gas-phase dissociative ionization e⁻ + B(vinyl) → B + C2H3⁺ + 2 e⁻; r2SCAN-D4//ωB97X-D3(BJ) (remark: not checked against measurements); 0 K thermochemical limit for the reaction: 12.78 eV
amorphous In-Ga-Zn oxide (In:Ga:Zn = 1:2:1), In atom (bonded to 5 O; 3.86 Å from the defect) at an O vacancy holding one H (charge -1; as H on metal; the missing O was bonded to 1 In, 1 Ga and 1 Zn; nearest metals In at 2.0 Å, Zn at 2.1 Å, Ga at 2.6 Å, Ga at 3.2 Å and Zn at 3.5 Å); DFT-r2SCAN (remark: such values missed their lab check, which had only other elements; a learned potential made the glass; metals trap two of the electrons, and in HSE06 such forms are almost never as stable as charge +1; includes a lasting rearrangement of the glass; the sign means little, as η is near 1); indium-115 quadrupolar coupling C_Q: 239 MHz; electric field gradient asymmetry parameter: 0.99
COS adsorbed on a bare anatase TiO2(101) slab, undissociated, 0.86 molecules/nm²; r2SCAN+rVV10; d_min(O_ads-Ti_surf): 2.42 angstrom; maximum adsorption-induced S–C bond length change: -0.013 angstrom; maximum adsorption-induced C–O bond length change: 0.008 angstrom
am-Ga2O3, Ga atom (bonded to 4 O and 1 H; to 5 O without the defect; 1.81 Å from the defect) at an O vacancy holding two H (charge 0; as two H on metals; the missing O was bonded to 3 Ga; nearest metals Ga at 1.8 Å, Ga at 1.8 Å, Ga at 2.5 Å, Ga at 3.1 Å and Ga at 3.5 Å); DFT-r2SCAN (remark: such values missed their lab check; a learned potential made the glass); ⁷¹Ga QCC (C_Q): -15.8 MHz; electric field gradient asymmetry parameter: 0.44
OH-terminated amorphous SiO2 (4.1 OH nm⁻²), full inhibitor layer of pyrrole (bound by pyrrole + OH* → C4H4N* + H2O), 1.45 nm² periodic slab, molecular surface concentration 2.8 nm⁻²; optB88-vdW//r2SCAN+rVV10 (remark: r2SCAN+rVV10 missed its lab check on layers' densities and losses; one patch of a glass that a learned potential made; the full layer is unfavourable at 200 °C and 100 Pa; the slab has a lower form; this layer may not form); average ΔE of reaction per molecule: 0.41 eV; reaction energy for refilling the vacancy left by the most weakly bound molecule: 0.61 eV
tetragonal (P42/nmc) Hf0.5Zr0.5O2 with Ba on 6.25% of the cation sites and compensating vacancies on 3.12% of the O sites, clamped to the polar phase's (111) plane at +2% biaxial strain, in its own lowest orientation, one quasi-random Hf15Zr15Ba2O62 cell; r2SCAN+rVV10 (remark: not checked against measurements; the tetragonal cell is distorted, and is tetragonal only on average); shortest lattice parameter of the pseudocubic cell: 5.146 angstrom; length of the middle pseudocubic axis: 5.185 angstrom; length of the longest pseudocubic cell edge: 5.247 angstrom
In-Ga-Zn oxide (amorphous, 1:3:6 metal atomic ratio), O atom (bonded to 1 Ga and 3 Zn; 2.98 Å from the defect) at an O vacancy (charge 0; the missing O was bonded to 4 Zn; nearest metals Zn at 1.6 Å, Zn at 1.7 Å, Zn at 1.8 Å, Zn at 1.9 Å and Zn at 2.7 Å); DFT-r2SCAN (remark: not checked against measurements; a learned potential made the glass; with the core hole its sign may differ); initial-state chemical shift of the O 1s binding energy from its mean in the defect-free film: 0.14 eV; initial-state chemical shift of the O 1s XPS binding energy from the same atom's defect-free value: -0.06 eV
Re_5 cluster on monolayer WSe2, lowest-energy flat-lying configuration; r2SCAN+rVV10; shortest Re-Re internuclear distance in the cluster: 2.21 angstrom; shortest distance to a surface Se atom: 2.41 angstrom; Bader net charge on the supported cluster (positive = electron-deficient): 0.63 e; cluster-projected net spin moment, Hirshfeld scheme: 1.1 μ_B; cluster–support adhesion energy, E_adh (gas-phase cluster fixed in the adsorbed geometry as reference, positive for binding): 3.63 eV
zincblende indium arsenide, Li_{In} defect, μ_i = μ_i(pure element) for every species; DFT-HSE06 (remark: not checked against measurements); E_form (E_F at midgap): 1.45 eV; defect charge state q (E_F at midgap): -2 e; energy of formation for net charge -2 with the electron chemical potential at the VBM: 1.87 eV
ligand exchange between [VF5(OH)]⁻ and HF yielding [VF6]⁻ and H2O in aqueous solution; DLPNO-CCSD(T)/CBS//B3LYP-D4 plus ωB97M-V/SMD solvation with no outer waters (remark: not checked against measurements, and ωB97M-V/SMD's mean absolute error on binding constants is 8.1 log units; a large T1 diagnostic); log10 equilibrium constant (25 °C): 0.0
splitting of CF3C(O)O* into co-products CF3* and CO2* on the (111) face of rhodium; rev-vdW-DF2 (remark: not checked against measurements); ΔE_r (each adsorbed species calculated separately): 0.17 eV
the aqueous cleavage of the Si-N bond of SiF3-NH2 (a cluster model of silicon nitride) by water, 3 further explicit waters, in pure water, associative path; PBE0-D3(BJ)/SMD//B3LYP-D4 (remark: this method missed its lab check); G_rel of the reactant complex (RC) at 25 °C, with the infinitely separated reactants set to zero: 19.5 kJ mol⁻¹; relative free energy ΔG of the adduct IM1 at 25 °C (separated reactants taken as zero): 7.8 kJ mol⁻¹; Gibbs free energy change from the separated reactants to the second intermediate, an adduct, at 25 °C: 10.8 kJ mol⁻¹; Gibbs energy of the third reaction intermediate (adduct) minus the summed Gibbs energies of the individual reactants at 25 °C: -46.5 kJ mol⁻¹; relative Gibbs energy of TS4 (Si-N bond breaking, 25 °C, separated reactants set to zero): -6.8 kJ mol⁻¹; relative Gibbs energy of the post-reaction complex (25 °C, separated reactants as zero): -78.7 kJ mol⁻¹
Ru(0001)-p(2×2)-O (θ = 1/4, hcp sites), C atom (bonded to 2 H and 2 C; one of 2 alike) of intact adsorbed Ru(EtCp)2, adsorbate coverage of 0.99 per nm²; r2SCAN ΔSCF on r2SCAN+rVV10 geometries (remark: not checked against measurements); core-level C 1s binding-energy shift (relative to C bonded to 2 H and 2 C in gaseous Ru(EtCp)2, after adding the adsorbate-free surface's work function): -0.32 eV; initial-state part of the C 1s shift (relative to C bonded to 2 H and 2 C in gaseous Ru(EtCp)2, after adding the adsorbate-free surface's work function): 1.14 eV; final-state (screening) part of the C 1s shift (relative to C bonded to 2 H and 2 C in gaseous Ru(EtCp)2, after adding the adsorbate-free surface's work function): -1.46 eV
clean NiO(100) surface, reaction Ni* + Al(CH3)3(g) → [1 Al in Ni's place, with 1 CH3 adsorbed]* + Ni(CH3)2(g) at a top Ni atom (originally bonded to 5 O), 1.38 nm² slab cell; ωB97M-V//r2SCAN+rVV10 (remark: not checked against measurements; another spin state is close in energy); reaction energy of the conversion: -0.21 eV
Co(0001) (clean surface), ordered monolayer of the phosphonic acid C6H7O3P (R-PO(OH)2 → RPO3* + H2, R = phenyl), Γ = 4.76 molecules nm⁻², 2/cell; r2SCAN+rVV10 on rev-vdW-DF2 geometries (remark: not checked against measurements); average reaction energy per adsorbate (uncoated surface and gas as reference, negative = favourable): -2.38 eV; bare-surface work function Φ_0: 5.14 eV
Al(MeCp)(CH3) adsorbed on Al/Sc-terminated Al3Sc(111); r2SCAN+rVV10//rev-vdW-DF2 (remark: the same calculation in rev-vdW-DF2 missed its lab check); energy of formation from Al(s), CH4(g) and H2(g): 6.65 eV
Mo2N (dimolybdenum nitride) (I41/amd), freestanding 0.4-nm-thick (001)-oriented thin film, thickness of 6 atomic planes; DFT-r2SCAN; electronic density of states at the Fermi energy, N(E_F): 0.687 states/(eV atom)
CH on N's site in free-standing monolayer h-BN; DFT-HSE06 (remark: a lower bound, as the guest's own compounds aren't counted; not checked against measurements); formation energy for q = 0, B-rich, with μ_C set by graphite and μ_H by H2 gas: -0.02 eV; formation energy for q = 0, N-rich, with μ_C set by graphite and μ_H by H2 gas: 2.65 eV
single Co atom adsorbed on clean GaAs(110), reactive adsorption included; DFT-PBEsol (remark: the same calculation in r2SCAN+rVV10 missed its lab check; it reacts with the surface, and a lower structure may well be missing); binding energy relative to the free atom (positive = bound): 4.06 eV
CdTe (cadmium telluride) (F-43m), Al_Cd at the (111) intrinsic stacking fault, charge state +1; DFT-r2SCAN (remark: not checked against measurements); dopant segregation energy at the site closest to the fault plane, taken from the side of the polar fault with the lower dopant energy, negative values meaning segregation is favored: 0.012 eV; minimum segregation energy over sites near the planar fault, for the side of the polar fault on which the defect has the lower energy, negative if bound to the fault: 0.000 eV
bare (110) face of tungsten, reaction HfCp(NMe2)3 → Hf(C5H5)(NMe2)2* + NMe2* (HfCp(NMe2)3 = (cyclopentadienyl)tris(dimethylamido)hafnium) at a full inhibitor layer of octylphosphonic acid (bound by OctPO3H2 → PC8H18O3* + ½ H2; 5.4 per nm²), 1.48 nm² slab cell, gas phase at 10 Pa; transition-state theory on optB88-vdW//r2SCAN+rVV10 (remark: not checked against measurements; a structure isn't fully relaxed; a surface atom is drawn up, over an unknown barrier; from a constrained structure, not a true saddle; its electronic state is in doubt; with estimated vibrations); common logarithm of the forward reaction rate coefficient (per second, from the adsorbed state) at 250 °C: -123.7
aqueous cleavage of the Zn-O bond of Zn(OH)(H2O)2-OZn(OH)(H2O)2 (a cluster model of an oxide of In, Ga, Zn or Sn, such as IGZO or ITO) by NH2OH (by its O), with 3 extra explicit water molecules and 1 M etchant, route where the new group first attaches to the metal; r2SCAN-D4/SMD//B3LYP-D4 (remark: this method missed its lab check; includes the metal's uptake of water; the metal may hold too few waters; forms with a further bridge, which can be much lower, were left out); G_rel of the reactant complex (RC) at 25 °C, with the infinitely separated reactants set to zero: -20.4 kJ mol⁻¹; G(TS1) − G(separated reactants) for Zn–O formation at 25 °C: 2.8 kJ mol⁻¹; ΔG(separated reactants → intermediate) at 25 °C, with the bond still intact and a new ligand other than water on the metal: -20.7 kJ mol⁻¹; Gibbs free energy change ΔG on going from the separated reactants to the second TS (Zn–O scission) at 25 °C: 14.6 kJ mol⁻¹; relative Gibbs energy of the post-reaction complex (25 °C, separated reactants as zero): 4.2 kJ mol⁻¹
amorphous In-Ga-Zn oxide (In:Ga:Zn = 3:1:2), Ga atom (bonded to 4 O; 3.10 Å from the defect) at interstitial H (charge -1; as H on metal; nearest metals In at 1.8 Å, In at 2.1 Å, Zn at 2.6 Å, Ga at 3.1 Å and In at 3.2 Å); LAK on r2SCAN geometries (remark: such values missed their lab check; a learned potential made the glass; usually not the lowest form at this charge); ⁷¹Ga QCC (C_Q): 11.7 MHz
phosphosilicate glass with one P to eight Si (modelled as Si32P4O74), one Ne atom, at one cell's bottleneck, in a ring of 10 Si, 1 P and 11 O atoms, centred 2.21 Å from the nearest atom of the undisturbed glass, closest contact Ne to O 2.41 Å; rev-vdW-DF2 on r2SCAN+rVV10 geometries (remark: not checked against measurements; the glass is a bond-switching model); percolation barrier for permeation through the glass, measured from the free gas: 0.44 eV; diffusion energy barrier ΔE_diff (top of the easiest pathway through the glass, with the lowest-energy site as zero): 0.55 eV